First-principles data

Formula & Symmetry & System & Functional & Remark & Result \\
\hline
NaRhS$_2$ & P$\bar{3}$m1, #164 & - & PBEsol+DMFT & - & long-time d-shell moment in the paramagnet (maximum over sites) 0.000 Bohr magnetons; instantaneous d-shell moment (maximum over sites) 1.159 Bohr magnetons \\
LiGaSeS & I2$_1$2$_1$2$_1$, #24 & +1.5% (001) biaxial strain & HSEsol & - & theoretical E$_g$ (direct) 3.644 eV; energy relative to the unstrained structure 1.255 meV/atom; avg. in-plane stress (+ = tension) 0.622 GPa \\
TaVGa & Imma, #74 & -0.5% (100) biaxial strain & r²SCAN & - & d$_{max}$ from V to its first coordination shell 2.525 Å; strain perpendicular to the (100) plane 0.439 % \\
VNi2Ag & P4/mmm & on the lattice of VPd2Ag & GGA-PBEsol & - & D(E) averaged from about 0.2 eV below to about 0.2 eV above E$_F$ 1.113 states/eV per atom; Fermi-surface average of v$_F$ 2.492 10⁵ m/s \\
2H delafossite AgAlO$_2$ & - & - & TPSS & - & ΔH$_f$ -2.03 eV/atom \\
YScInN$_3$ & Imm2, #44 & - & mBEEF & - & mean atomic volume 13.0 A^3/atom \\
Zr$_2$TiNb$_6$ & Fmmm, #69 & P = 3 GPa & HSEsol & - & theoretical bandgap energy 0.00 eV \\
SrLiN & I4mm, #107 & - & r²SCAN & - & mean atomic volume 15.9 A^3/atom \\
Mg$_4$MnSe$_2$Te$_3$ & Imm2, #44 & - & GGA-PBEsol & not the ground state & mean atomic volume 29.7 A^3/atom \\
Y$_2$H$_2$ClI$_3$ & P3m1, #156 & - & DD-PBE0 & - & theoretical bandgap energy 4.47 eV \\
NaYO$_2$ & P6$_3$/mmc, #194 & -1% axial strain in the [11$\bar{2}$0] direction & BLYP & - & energy relative to the unstrained structure 0.925 meV/atom; uniaxial stress σ (positive in tension) -1.999 GPa \\
ordered Cs$_{0.5}$Rb$_{0.5}$H & R3m, #160 & - & optB88-vdW & - & ΔH$_f$ -0.29 eV/atom \\